Simulation summary

HfMnAu4 (C2/m) by PBEsol+SOC → DOS within ~0.2 eV of EF 0.374 states/eV per atom, maximum site-projected spin moment 3.976 Bohr magnetons, largest single-atom μ_orb (magnitude) 0.013 Bohr magnetons
Ti₂NbTe₂ (I4/mmm, tetragonal), keeping the Hf₂NbTe₂ lattice by vdW-DF2 → DOS within ~0.2 eV of EF 0.828 states/eV per atom
trinickel silicide (I4/mmm, tetragonal), keeping the Ni₃Ge lattice by PBEsol → DOS within ~0.2 eV of EF 0.711 states/eV per atom, ⟨vF⟩ 3.337 10⁵ m/s, maximum site-projected spin moment 0.000 Bohr magnetons, Drude plasma energy ħω_p averaged over directions 5.055 eV, ħω_p,ab 4.194 eV, Drude plasma energy ħω_p along the c axis 6.440 eV
PdSbAs (Pmn2₁, orthorhombic), biaxially strained by +1.6% in the (001) plane by PBEsol → DOS within ~0.2 eV of EF 0.401 states/eV per atom, strain energy Es 6.236 meV/atom, average in-plane normal stress (+ tensile, − compressive) 2.958 GPa
Ni₂Ga₂Sn (P3̄m1, trigonal), -4.5% biaxial (0001) strain at constant perpendicular cell length by HSE03 → DOS within ~0.2 eV of EF 0.190 states/eV per atom, strain energy Es 60.56 meV/atom, average in-plane normal stress (+ tensile, − compressive) -16.25 GPa
In₂AsN (P4/mmm, tetragonal), under 6 GPa by WC → DOS within ~0.2 eV of EF 0.417 states/eV per atom, ⟨vF⟩ 5.579 10⁵ m/s
cobalt monoboride (P6₃/mmc, hexagonal) by r²SCAN → DOS within ~0.2 eV of EF 0.189 states/eV per atom, ⟨vF⟩ 5.244 10⁵ m/s
MnAlPb (I4mm, tetragonal) by PBEsol → DOS within ~0.2 eV of EF 0.665 states/eV per atom, ⟨vF⟩ 4.446 10⁵ m/s, DOS spin polarization near EF -38.32 %, maximum site-projected spin moment 3.123 Bohr magnetons
CaZrPd₂ (P4/mmm, tetragonal) by HLE17 (remark: doubtful) → DOS within ~0.2 eV of EF 0.742 states/eV per atom, ⟨vF⟩ 3.470 10⁵ m/s
L12 AuNi₃ by MS-PBEl → DOS within ~0.2 eV of EF 1.338 states/eV per atom, ⟨vF⟩ 2.599 10⁵ m/s, DOS spin polarization near EF -76.81 %, maximum site-projected spin moment 0.707 Bohr magnetons
La₃YAs₄ (Cmmm, orthorhombic) by WC → DOS within ~0.2 eV of EF 0.100 states/eV per atom
TaW₃ (Immm, orthorhombic) by LDA (VWN)+SOC → DOS within ~0.2 eV of EF 0.379 states/eV per atom, ⟨vF⟩ 7.458 10⁵ m/s
Ti₃SiC (Pm3̄m, cubic) by r²SCAN → DOS within ~0.2 eV of EF 0.939 states/eV per atom, Drude plasma energy ħω_p averaged over directions 2.696 eV, direction-averaged ρλ 15.19 10⁻¹⁶ Ω m²
Zr3Te (Pm-3n) by LDA → DOS within ~0.2 eV of EF 1.328 states/eV per atom
TaNb2TiN4 (P3m1) by LDA → DOS within ~0.2 eV of EF 0.358 states/eV per atom
Sr2NiCuP2 (P-6m2) by r²SCAN → DOS within ~0.2 eV of EF 0.361 states/eV per atom, Drude plasma energy ħω_p averaged over directions 3.391 eV, ħω_p,ab 4.152 eV, direction-averaged ρλ 26.82 10⁻¹⁶ Ω m², ρλ figure of merit for basal-plane transport 17.93 10⁻¹⁶ Ω m²